Mn(HNO₃)(OH)(H₂O)₄²⁺ (aq) (octahedral, quintet, ligand bound by 1 O, protonated at O; ligand, in any protonation state: nitrate) was studied in B3LYP-D4/C-PCM with no outer waters, where its highest harmonic wavenumber equals 3809 cm-1. Within DD-PBE0 on HSE06 geometries, the nitrogen–hafnium complex (Nᵢ–Hf(Al)) in AlN (aluminum nitride) (charge +1, spin 1/2, about C1 symmetry, nucleus: Al with 4 N at 1.85 to 1.87 Å, 2.75 Å from the atom with the most spin) (remark: the isotropic part lacks core polarization) is found to have an isotropic ²⁷Al hyperfine coupling a of 57.7 MHz and an axial ²⁷Al hyperfine coupling b (A∥ = a + 2b) of 7.30 MHz. Dissolved Ta in Nb₂N (niobium nitride) (space group #162) (rich limits set by the pure elements or spontaneous vacancies, ignoring other compounds) was studied in RPBE on r2SCAN geometries (remark: the same calculation in r2SCAN missed its lab check), where its equilibrium activation energy of diffusion by Nb vacancies, from its most stable site (Nb-rich) equals 5.93 eV and its equilibrium activation energy of diffusion by Nb vacancies, from its most stable site (N-rich) equals 4.71 eV. the oxygen-vacancy–hydrogen complex near the interface of a-Al₂O₃-capped β-Ga₂O₃(-201) (3.3 Å into the β-Ga2O3 from interface 1) was studied in hybrid DFT (HSE06) (remark: one site in one model; the passivant doesn't stay bonded at the defect), where its net spin moment (charge state +3) equals 0.00 μB, its length of the H atom's shortest bond, to O (charge state +3) equals 0.997 Å and its intrinsic atomic orbital (IAO) charge of the H atom (charge state +3) equals 0.38 e. An O atom (of a hydroxyl; neighbours In at 2.24 Å (which has 6 O), In at 2.40 Å (6 O), In at 2.47 Å (6 O); H at 0.977 Å; 0.98 Å from the defect) at interstitial H (charge +1; as a hydroxyl; nearest metals In at 2.4 Å, In at 2.6 Å, In at 2.6 Å, In at 2.8 Å and In at 2.9 Å) in amorphous In-Ga oxide (In:Ga = 3:1) (1 eV broadening, energy scale calibrated to ZnO's measured peak) was studied in r2SCAN with half a core hole (remark: not checked against measurements; a learned potential made the glass), where its peak cross-section of the O K-edge absorption (1st of 3 peaks) equals 0.76 Mb, its peak cross-section of the O K-edge absorption (2nd of 3 peaks) equals 1.23 Mb and its peak cross-section of the O K-edge absorption (3rd of 3 peaks) equals 1.13 Mb. A surface Co atom (bonded to 9 Co, and to S of the adsorbate; 0.1 Å above the adsorbate-free surface's top heavy atom; one of 3 alike) beside reacted SF4 (split into F2S (on Co) and 2 × F (on Co)) on bare Co(0001) surface (coverage 1.19 per nm²) was studied in RPBE ΔSCF on r2SCAN+rVV10 geometries (remark: its lab check passed, but had no case like this; its calibration, in a metal, may not carry over; other products may be lower; about the mean of a spin-split line), where its core-level Co 2p3/2 binding energy (from the Fermi level, calibrated to one measured line) equals 778.35 eV. Within PBEsol on r2SCAN geometries, vacancy-mediated germanium diffusion in MoC (molybdenum carbide) (space group #187) (on Mo's site, paired with a vacancy of Mo) (remark: not checked against measurements; a lower resting form in this method isn't counted; activation energies built on it missed their lab check) is found to have a migration barrier (within the (001) plane) of 2.88 eV, a upper bound on the migration barrier (in all three dimensions) of 3.41 eV and a top of the highest hop in which the guest moves (above the lowest guest-vacancy pair) of 0.30 eV. Within DFT (r2SCAN), an In atom (neighbours O at 2.12, 2.13, 2.19, 2.28 and 2.35 Å; H at 1.90 Å; nearest metal In at 3.30 Å; 1.9 Å from the defect) at an O vacancy with one H 2.1 Å away (charge -1; as H on metal; the missing O was bonded to 3 In and 1 Zn; the metals nearest to the vacant site are In at 1.6 Å, In at 1.8 Å, Zn at 2.4 Å, In at 2.8 Å and In at 3.5 Å) in amorphous In-Ga-Zn-O (In:Ga:Zn = 10:1:1) (remark: such values missed their lab check, which had only other elements; a learned potential made the glass; it may ionize in a larger cell; metals trap two of the electrons, and in HSE06 such forms are almost never as stable as charge +1) is found to have a quadrupole coupling C_Q of ¹¹⁵In of 69 MHz and a field-gradient asymmetry η of 0.77. The reaction O(surface) + 2 HF(g) → 2 F(surface) + H2O(g) on fluorinated anatase TiO₂(001) (4.7 nm⁻² terminal F) after O→F exchange of 2.3 O nm⁻², 2 F per O (1.28 nm² cell) was studied in r2SCAN+rVV10 (remark: not checked against measurements; a rebuilt layer, which a real surface needn't reach), where its mean reaction energy (from zero up to this coverage) equals -1.54 eV and its mean reaction energy (from 1.6 per nm² up to this coverage) equals -1.53 eV. Within HSE06 ΔSCF on r2SCAN+rVV10 geometries, a C atom (in C8H19N2Ta; bonded to 3 H and C; one of 5 alike) of the adsorbed product of the step O-H* + O-Ta(NtBu)(NEt2)2* → (O)2Ta(NtBu)(NEt2)* + HNEt2 (earlier: Ta(NtBu)(NEt2)3 binds at O-H and loses NEt2 as HNEt2) on non-crystalline Ta₂O₅ carrying 4.7 OH per nm² of surface (coverage 0.79 per nm²) (remark: its lab check passed, but had no case like this; one small patch, and a learned potential made the glass; the surface is metastable, as it has a lower form; the product may have lower forms) is found to have a core-level C 1s binding energy (from the vacuum level of the adsorbate-free surface, calibrated to one measured line) of 289.11 eV. Within r2SCAN+rVV10, zinc blende Al0.75Sc0.25N with C on 2.08% of the anion sites and O on 2.08% of the anion sites (stress-free, one quasi-random Al36Sc12CN46O cell) (remark: not checked against measurements) is found to have an energy relative to the wurtzite phase of 107.2 meV per formula unit. Within LAK on r2SCAN geometries, a Zn atom (bonded to 5 O; 2.87 Å from the defect) at interstitial H (charge -1; as a hydroxyl; nearest metals Zn at 2.3 Å, Ga at 2.4 Å, Ga at 2.5 Å, Ga at 2.7 Å and Ga at 2.8 Å) in non-crystalline Ga-Zn oxide of metal composition Ga:Zn = 2:1 (remark: such values missed their lab check; a learned potential made the glass; metals trap two of the electrons; includes a lasting rearrangement of the glass) is found to have a quadrupole coupling C_Q of ⁶⁷Zn of 13.5 MHz.